Formula & Space group & System & Functional & Remark & Result \\
\hline
one Ti atom on free-standing pristine monolayer 1H-MoSe2 & - & - & RPBE on r2SCAN+rVV10 geometries & the same calculation in r2SCAN+rVV10 missed its lab check; the saddle is unconfirmed; the highest hop lies on one face, not in the crossing & energy relative to the free atom (at the transition state for passing through) -1.31 eV \\
orthorhombic zirconium disilicide (ZrSi2) & #63 & self-supporting film (orientation (001), thickness 0.55 nm), number of atomic layers: 3, T: 300 K, transport axis: [1-10] & r2SCAN meta-GGA & not checked against measurements & ballistic conductance per width 3.57 G₀/nm; ballistic conductance per cross-sectional area 0.503 ×10¹⁵ S/m²; ratio to the bulk's ballistic conductance per area 2.22; ratio to the bulk's conductivity (at the same constant relaxation time) 2.70 \\